When hcp lithium metal is calculated with DFT (PBEsol), the average DOS within approximately ±0.2 eV of the Fermi level is 0.490 states/eV per atom.
We ran r2SCAN+rVV10 on SnReS4 (P2/m) (under 4 GPa) (remark: doubtful: the average over energy may be far from the value at the Fermi level itself, and can even change the other way) and found that its average DOS within approximately ±0.2 eV of the Fermi level is 0.583 states/eV per atom.
When GeSiCSn (P3m1) (+2.4% uniaxial strain along [0001]) is calculated with DFT-LDA, the average DOS within approximately ±0.2 eV of the Fermi level is 0.093 states/eV per atom.
When an isolated sheet of CaSe$_2$SnTe is calculated with LDA (VWN), the average DOS within approximately ±0.2 eV of the Fermi level is 0.801 states/eV per atom.
We ran DFT (PBEsol) on CdMgNiY$_2$ (#65) and found that its average DOS within approximately ±0.2 eV of the Fermi level is 0.831 states/eV per atom.
We ran vdW-DF-cx on MoN (molybdenum mononitride) (#194) and found that its average DOS within approximately ±0.2 eV of the Fermi level is 0.378 states/eV per atom.
When HfSi$_4$Ti$_2$W (#6) (+1.6% uniaxial strain along [100], other dimensions held) is calculated with DFT (PBE), the average DOS within approximately ±0.2 eV of the Fermi level is 0.539 states/eV per atom.
When C$_5$NbTa$_2$Ti$_2$ (#160) (-3% uniaxial strain along [1-100]) is calculated with DFT-LDA, the average DOS within approximately ±0.2 eV of the Fermi level is 0.285 states/eV per atom, the strain energy is 15.69 meV atom⁻¹ and the uniaxial tensile stress (negative in compression) is -16.36 GPa.